compound, case, theory, remark, relative weight of the specified vibration in the band [%]
(101) surface of α-cristobalite SiO2 with 4.9 Q³ silanols/nm², "band of the bend of CH bonded to two C and Hf (mixed with the C-C stretch of CH bonded to two C and Hf; skeletal bend at Hf bonded to six C and two O; the 4th highest in wavenumber of 7 such; one mode per cell) at the reacting site after the step O-H* + Hf(MeCp)2Me(OMe) → O-Hf(MeCp)Me(OMe)* + MeCpH, 1.6 nm² cell", r²SCAN+rVV10, the product may have lower forms, 39
amorphous InGaZnO4 with 6.9 OH/nm², "band of the antisymmetric deformation of CH3 bonded to C (mixed with the scissor of CH2 bonded to C and N; 4 modes per cell) at the reacting site before the step O-H* + O-SiH2(NEt2)* → (O)2SiH2* + HNEt2 (earlier: SiH2(NEt2)2 binds at O-H and loses NEt2 as HNEt2), 1.2 nm² cell", r²SCAN+rVV10, "one small patch, and a learned potential made the glass", 77
adsorbate-free W(110), "band of the up-and-down vibration of H bonded to three W (mixed with the in-plane vibration of H bonded to three W; one mode per cell) at the reacting site after the step EtSH → SEt* + H* (EtSH dissociates at a bond to H), 1.1 nm² cell", r²SCAN+rVV10, the product may have lower forms, 63
β-Si3N4(0001) with surface densities of 6.0 nm⁻² for NH2 and 6.0 nm⁻² for NH, "band of the bend of NH bonded to two Si (mixed with the torsion of NH2 bonded to Si; the lower in wavenumber of 2 such; one mode per cell) at the reacting site after the step N-H* + HfCl4 → N-HfCl3* + HCl, 1.5 nm² cell", r²SCAN+rVV10, the product may have lower forms, 54
adsorbate-free Mo(110), "band of the skeletal bend at CH bonded to two C and two Mo (the lower in wavenumber of 2 such; 2 modes per cell) at the reacting site before the step C5H5* → C5H4* + H* (earlier: Cp is adsorbed alone), 1.1 nm² cell", r²SCAN+rVV10, -, 68
bare Cu(111), "band of the bend of CH bonded to two C and Ru (mixed with the skeletal bend at CH bonded to two C and Cu; bend of CH bonded to two C and Cu; the 6th highest in wavenumber of 6 such; 6 modes per cell) at the reacting site after the step RuCp2 → Ru(C5H5)* + C5H5*, 0.9 nm² cell", r²SCAN+rVV10, the product may have lower forms, 67
otherwise H-passivated Ge(001)-(2×1) surface, "band of the antisymmetric stretch of H bonded to B and Ge (mixed with the symmetric stretch of H bonded to B and Ge; one mode per cell) at the reacting site after the step B2H6(g) → BH3* + BH3(g) (at the two atoms of one dimer (bare Ge and bare Ge)), 2.6 nm² cell", r²SCAN+rVV10, the product may have lower forms, 69
AlN(10-10) with OH and H coadsorbed one per site on all first-layer Al and N atoms respectively, "band of the bend of OH bonded to Al and Hf (the lower in wavenumber of 2 such; one mode per cell) at the reacting site after the step O-H* + HfCl4 → O-HfCl3* + HCl, 0.9 nm² cell", r²SCAN+rVV10, "the product may have lower forms; less sure, as it couples to atoms that were held", 70